r2SCAN predicts that Hg2Cd3Se3Te2 (R3m) has a ρ_calc of 6.465 g/cm^3, a mean nearest-neighbour (NN) spacing of 2.717 angstrom, an a of 4.475 angstrom, a c lattice constant of 54.67 angstrom and a mean distance between the mercury site and the 4 closest atoms of 2.737 angstrom.
r2SCAN predicts that YWF6 (Fm-3m) has a ρ_calc of 4.284 g/cm^3, a mean nearest-neighbour (NN) spacing of 2.060 angstrom, an a of 8.432 angstrom and a mean distance between the yttrium site and the 6 closest atoms of 2.173 angstrom.
r2SCAN gives MgGeF6 (P-31c) a ρ_calc of 3.892 g/cm^3, a mean nearest-neighbour (NN) spacing of 1.829 angstrom, an a of 4.816 angstrom, a c lattice constant of 8.960 angstrom and a mean distance between the germanium site and the 6 closest atoms of 1.806 angstrom.
r2SCAN gives Mo7Cu (I4/mmm) a ρ_calc of 9.960 g/cm^3, a mean nearest-neighbour (NN) spacing of 2.688 angstrom, an a of 4.443 angstrom, a c lattice constant of 12.42 angstrom and a mean distance between the molybdenum site and the 8 closest atoms of 2.708 angstrom.
r²SCAN+rVV10 predicts that SnNS3 (R-3) has a ρ_calc of 3.771 g/cm^3, a mean nearest-neighbour (NN) spacing of 1.893 angstrom, an a of 5.629 angstrom, a c lattice constant of 22.04 angstrom and a mean distance between the nitrogen site and the 4 closest atoms of 2.155 angstrom.
r2SCAN predicts that Tl2Ag2SeS (I-4m2) has a ρ_calc of 8.175 g/cm^3, a mean nearest-neighbour (NN) spacing of 2.861 angstrom, an a of 8.506 angstrom and a c lattice constant of 16.52 angstrom.
HSE06 predicts that RbIrS2 (P-3m1) has a ρ_calc of 6.665 g/cm^3, a mean nearest-neighbour (NN) spacing of 2.624 angstrom, an a of 3.692 angstrom, a c lattice constant of 7.213 angstrom and a mean distance between the rubidium site and the 8 closest atoms of 3.359 angstrom.
r2SCAN predicts that Nb3Pt5 (P4/mmm) has a ρ_calc of 16.29 g/cm^3, a mean nearest-neighbour (NN) spacing of 2.785 angstrom, an a of 2.819 angstrom, a c lattice constant of 16.09 angstrom and a mean distance between the niobium site and the 12 closest atoms of 2.810 angstrom.
r2SCAN gives TiAg (Imma) a ρ_calc of 7.489 g/cm^3, a mean nearest-neighbour (NN) spacing of 2.889 angstrom, an a of 5.875 angstrom, a lattice constant b of 8.066 angstrom and a c lattice constant of 5.830 angstrom.
r2SCAN predicts that MgZnS2 (R3m) has a ρ_calc of 3.029 g/cm^3, a mean nearest-neighbour (NN) spacing of 2.369 angstrom, an a of 3.901 angstrom, a c lattice constant of 38.39 angstrom and a mean distance between the sulfur site and the 4 closest atoms of 2.393 angstrom.
HSE06 predicts that Zn3InAlTe6 (R3) has a ρ_calc of 5.291 g/cm^3, a mean nearest-neighbour (NN) spacing of 2.642 angstrom, an a of 7.508 angstrom, a c lattice constant of 21.28 angstrom and a mean first-shell distance at the Te site of 2.695 angstrom.
r2SCAN predicts that Zr2Au4Ag3 (C2/m) has a ρ_calc of 13.10 g/cm^3, a mean nearest-neighbour (NN) spacing of 2.857 angstrom, an a of 8.931 angstrom, a lattice constant b of 4.249 angstrom, a c lattice constant of 8.859 angstrom and a ∠(a, c) of the conventional cell of 102.7 degrees.